## ordered Sr2SBr0.5Cl1.5 [Cm]
r2SCAN results
⟨d⟩ from the S site to its 6 NNs: 3.059 Å

## Na2AcLuS4 [P2/m]
HSE06 results
⟨d⟩ from the S site to its 6 NNs: 2.918 Å

## Sr4GeSI2 [P2/m]
r2SCAN results
⟨d⟩ from the S site to its 6 NNs: 3.086 Å

## Na2BiInS4 [P2/m]
r2SCAN results
⟨d⟩ from the S site to its 6 NNs: 2.828 Å